Computed values

| crystal | space group | system | theory | remark | result |
|---|---|---|---|---|---|
| PbPdHf | No. 62 | keeping the HfCuPb lattice | DFT-r2SCAN | - | density of states within about 0.4 eV of the Fermi level 0.522 states/eV per atom |
| Sn3In3Au4Sb2 | No. 160 | +0.5% biaxial strain parallel to (0001) | optB88-vdW | - | density of states within about 0.4 eV of the Fermi level 0.436 states/eV per atom |
| RuHfGe | No. 62 | +0.5% biaxial strain parallel to (100) | DFT-r2SCAN | - | density of states within about 0.4 eV of the Fermi level 0.339 states/eV per atom; energy relative to the unstrained cell 0.928 meV/atom; mean in-plane stress, positive in tension 1.918 GPa |
| Zn8Cd3 | No. 12 | - | DFT-r2SCAN | doubtful: it relaxed to a cell whose proportions differ from the given one's by over 8% | density of states within about 0.4 eV of the Fermi level 0.255 states/eV per atom |
| Ni8IrTa2 | No. 12 | +1.5% biaxial strain parallel to (001) | BLYP | - | density of states within about 0.4 eV of the Fermi level 1.009 states/eV per atom |
| SnHfZn3O7 | No. 107 | - | DFT-r2SCAN | - | density of states within about 0.4 eV of the Fermi level 0.294 states/eV per atom |
| Pt3RhRuLa | No. 74 | - | DFT-r2SCAN | - | density of states within about 0.4 eV of the Fermi level 0.870 states/eV per atom; shear modulus (Hill average) 79.74 GPa; Young's modulus (Hill average) 210.5 GPa; Poisson's ratio (Hill average) 0.320; longitudinal speed of sound in a polycrystal 4.609 km/s; transverse speed of sound in a polycrystal 2.372 km/s |
| IrTiHf2O8 | No. 12 | - | DFT (LDA) | - | density of states within about 0.4 eV of the Fermi level 0.395 states/eV per atom; spin polarisation near the Fermi level -18.34 %; largest spin moment on one atom 0.403 μB |
| AlZnRhIr | No. 93 | - | DFT-HSE06 | doubtful | density of states within about 0.4 eV of the Fermi level 0.224 states/eV per atom |
| HfPd9Sn2 | P4/mmm | - | DFT-HSE06 | - | density of states within about 0.4 eV of the Fermi level 0.169 states/eV per atom; shear modulus (Hill average) 72.42 GPa; Young's modulus (Hill average) 190.2 GPa; elastic constant C11 245.7 GPa; elastic constant C12 137.3 GPa; elastic constant C13 130.2 GPa |
| NiCuPt4W2 | No. 129 | - | DFT-PBEsol | - | density of states within about 0.4 eV of the Fermi level 0.659 states/eV per atom |
| ZnAuPtNi | No. 123 | spin polarization neglected | optPBE-vdW | - | density of states within about 0.4 eV of the Fermi level 0.990 states/eV per atom; energy relative to the ferromagnetic start 4.05 meV per Ni atom |
| Y7In2Se3 | C2/m | +3% biaxial strain in the (001) plane | DFT-r2SCAN | doubtful: the average over energy may be far from the value at the Fermi level itself, and can even change the other way | density of states within about 0.4 eV of the Fermi level 0.761 states/eV per atom |
| Nb12Li7N24 | No. 2 | - | DFT-PBEsol | - | density of states within about 0.4 eV of the Fermi level 0.168 states/eV per atom; shear modulus (Hill average) 43.02 GPa; Young's modulus (Hill average) 111.5 GPa; Poisson's ratio (Hill average) 0.295; longitudinal speed of sound in a polycrystal 5.505 km/s; transverse speed of sound in a polycrystal 2.966 km/s |
| NiCo5Si6 | No. 12 | - | BEEF-vdW | - | density of states within about 0.4 eV of the Fermi level 0.625 states/eV per atom; spin polarisation near the Fermi level -23.33 %; largest spin moment on one atom 0.483 μB |
| Al3B3Sb4As2 | No. 156 | - | SG4 | - | density of states within about 0.4 eV of the Fermi level 0.174 states/eV per atom |
| NbMo2VO8 | No. 10 | +1% biaxial strain parallel to (100) | DFT-PBEsol | - | density of states within about 0.4 eV of the Fermi level 0.588 states/eV per atom; energy relative to the unstrained cell 1.786 meV/atom; mean in-plane stress, positive in tension 2.828 GPa |
| Al2In4N3As3 | No. 156 | - | DFT-PBEsol | - | density of states within about 0.4 eV of the Fermi level 0.149 states/eV per atom |
| AlIn2Sb3 | No. 69 | - | DFT-PBEsol | doubtful: the cells may differ in a second way, such as a distortion that only some of them made, so their differences needn't come from the stated change | density of states within about 0.4 eV of the Fermi level 0.551 states/eV per atom |
| Hg4SeS | R-3m | - | DFT-PBEsol | - | density of states within about 0.4 eV of the Fermi level 0.331 states/eV per atom |
| Mg2Ge3ZnS6 | No. 10 | under 9 GPa pressure | DFT (LDA) | - | density of states within about 0.4 eV of the Fermi level 0.068 states/eV per atom |
| Al6CuRu2 | No. 15 | uniaxially strained by -1.5% along [010], zero transverse strain | r²SCAN+D3(BJ) | - | density of states within about 0.4 eV of the Fermi level 0.436 states/eV per atom; energy relative to the unstrained cell 1.789 meV/atom; uniaxial stress, positive in tension -2.183 GPa |
| Ni4RuCo3Si4 | No. 2 | +2% biaxial strain parallel to (100) | r²SCAN-L | - | density of states within about 0.4 eV of the Fermi level 0.832 states/eV per atom |
| manganese(II) carbodiimide | No. 187 | keeping the FeCN2 lattice | DFT-PBEsol | - | density of states within about 0.4 eV of the Fermi level 0.462 states/eV per atom; largest spin moment on one atom 3.212 μB |
| Co6TiGe6 | No. 191 | - | OFR2 | - | density of states within about 0.4 eV of the Fermi level 0.716 states/eV per atom |
| Pd4RuFe3Sc8 | No. 139 | under 12 GPa pressure | DFT-PBEsol | - | density of states within about 0.4 eV of the Fermi level 0.380 states/eV per atom |
| Au5Cr | No. 12 | uniaxially strained by +2% along [001], zero transverse strain | BEEF-vdW | - | density of states within about 0.4 eV of the Fermi level 0.391 states/eV per atom; largest spin moment on one atom 3.721 μB |
| Zr4FeN2 | Cmcm | no spin | DFT-PBEsol | - | density of states within about 0.4 eV of the Fermi level 0.553 states/eV per atom; energy relative to the ferromagnetic start 0.43 meV per Fe atom |
| Au7Cu2In2 | Immm | -1.5% biaxial strain in the (001) plane | vdW-DF2 | - | density of states within about 0.4 eV of the Fermi level 0.302 states/eV per atom |
| Al9Cu4Ni2 | No. 164 | under 10 GPa pressure | WC | - | density of states within about 0.4 eV of the Fermi level 0.220 states/eV per atom |
| NbNi2Al8 | Immm | - | DFT-r2SCAN | doubtful: the average over energy may be far from the value at the Fermi level itself, and can even change the other way | density of states within about 0.4 eV of the Fermi level 0.293 states/eV per atom |
| In6N3PAs2 | P3m1 | P3m1 order with 33% unlike pairs | DFT-PBEsol | - | density of states within about 0.4 eV of the Fermi level 0.154 states/eV per atom |